Calculated properties

Q: What does PBEsol give for the (10-10) Ba1 Bi1 Li1 surface (No. 189) (film thickness 21.8 Å) (remark: doubtful: it includes the strain energy of another functional's geometry)?
A: The surface energy per unit area is 0.6 J/m².

Q: What does LDA give for the (11-20) Mg4 S1 Se3 surface (No. 187) (film thickness 11.1 Å) (remark: doubtful: it includes the strain energy of another functional's geometry)?
A: The surface energy per unit area is 0.5 J/m².

Q: What does rSCAN give for the (0001) Pt2 Si3 surface (No. 194) (film thickness 12.1 Å) (remark: doubtful: it includes the strain energy of another functional's geometry)?
A: The surface energy per unit area is 1.2 J/m².

Q: What does PBEsol give for the (0001) surface of alpha-quartz GeO2 (P3221) (7.6 Å film)?
A: The surface energy per unit area is 0.9 J/m².

Q: What does PBE give for the (010) cotunnite-type CaH2 surface (No. 62) (film thickness 3.5 Å) (remark: doubtful: it includes the strain energy of another functional's geometry)?
A: The surface energy per unit area is 0.6 J/m².

Task: estimate the PBEsol result for the (10-10) surface of Zr2AlN (P63/mmc) (11.2 Å film).
Answer: surface energy per unit area 2.4 J/m²

Task: estimate the PET-OMAD-S (machine-learned potential) result for the (110) Ga2 Li1 Ru1 surface (No. 225) (film thickness 4.3 Å).
Answer: surface energy per unit area 1.0 J/m²

Task: estimate the PBE result for the (100) surface of TaNbP2 (Imm2) (8.3 Å film).
Answer: surface energy per unit area 2.7 J/m²

Q: What does r²SCAN+D3(BJ)-ATM give for the (110) Hf1 O4 Si1 surface (No. 141) (film thickness 7.0 Å)?
A: The surface energy per unit area is 1.7 J/m².

Q: What does PET-OMat-S (machine-learned potential) give for the (11-20) surface of δ-WN (P-6m2) (7.1 Å film)?
A: The surface energy per unit area is 1.8 J/m².

Task: estimate the SevenNet-l3i5 (machine-learned potential) result for the (110) B1 LiCl surface (film thickness 9.0 Å).
Answer: surface energy per unit area 0.3 J/m²

In experiments on InP (F-43m), the surface energy is 0.86 J/m² (single crystal, (110) face, indentation bend fracture).
Task: estimate the r²SCAN result for the (11-20) wurtzite InP surface (No. 186) (film thickness 6.2 Å).
Answer: surface energy per unit area 0.7 J/m²

Q: What does PW91 give for the (11-20) Ag1 Cu1 In1 Pd1 surface (No. 156) (film thickness 7.6 Å) (remark: doubtful: it includes the strain energy of another functional's geometry)?
A: The surface energy per unit area is 0.7 J/m².

Q: What does PBE give for the (11-20) C1 Ge5 Si2 surface (No. 156) (film thickness 3.8 Å) (remark: doubtful: it includes the strain energy of another functional's geometry)?
A: The surface energy per unit area is 0.4 J/m².

Q: What does PBEsol give for the (11-20) Br2 K1 Tl1 surface (No. 164) (film thickness 9.0 Å)?
A: The surface energy per unit area is 0.2 J/m².

Q: What does PBE give for the (11-20) surface of InGaAlAs3 (P3m1) (4.1 Å film) (remark: doubtful: it includes the strain energy of another functional's geometry)?
A: The surface energy per unit area is 0.5 J/m².